(100) Zn2CuAg surface (I-4m2), 5.6 Å thick layer / HSE06 / density of states N(E) averaged over approximately E_F ± 0.2 eV 0.265 states/eV per atom
Ga3V (I4/mmm) / WC / density of states N(E) averaged over approximately E_F ± 0.2 eV 0.250 states/eV per atom / Fermi-surface average of v_F 2.211 10⁵ m/s